Within r²SCAN, a substitutional Ag impurity at the Al site (Ag_{Al}) in corundum (Al2O3) (in its lowest form at each charge) (remark: the supercell may bias an open shell's anisotropy; not checked against measurements) is found to have a dE_f/dε_∥ ((001) biaxial strain, tension positive, charge state -1, EF = E_VBM) of -413 meV/%, a dE_f/dε for uniaxial stress ∥ [100] (ε > 0 in tension, q = -1, EF = E_VBM, min. over orientations) of -173 meV/% and a maximum strain derivative of the defect formation energy over orientations, uniaxial tension along [100], charge state -1, Fermi level at the VBM of -119 meV/%.
F in an interstitial position next to H in an interstitial position (F_{i}–H_{i}) in monoclinic HfO2 (in its lowest form at each charge) was studied in r²SCAN (remark: the supercell may bias an open shell's anisotropy; not checked against measurements), where its dE_f/dε_∥ ((001) biaxial strain, tension positive, charge state +1, EF = E_VBM) equals -44 meV/% and its strain derivative of the defect formation energy under uniaxial tension along [100], charge state +1, Fermi level at the VBM equals 38 meV/%.
A Zn antisite on the Ga site (Zn_{Ga}) in InGaZnO4 (P2/m, monoclinic) (with its cations ordered, in its lowest form at each charge) was studied in HSE06 (remark: the supercell may bias an open shell's anisotropy; not checked against measurements), where its dE_f/dε_∥ ((001) biaxial strain, tension positive, charge state +1, EF = E_VBM) equals -24 meV/% and its strain derivative of the defect formation energy under uniaxial tension along [100], charge state +1, Fermi level at the VBM equals 1 meV/%.